formula & space group & case & theory & result \\
\hline
monoclinic B₃Ca₄LuO₁₀ & Cm, monoclinic & substitutional Al impurity at the B site (Al(B)) (site 2 of 2), sublattice concentration 1/6 & r2SCAN meta-GGA & a 8.181 Å; lattice constant b 16.09 Å; c 3.474 Å; ⟨d⟩ from the doped site to its 3 NNs 1.719 Å; relative variation of the volume per atom 2.438 % \\
Cd3Se2Te & P31m & - & r2SCAN meta-GGA & a 7.688 Å; c 7.255 Å \\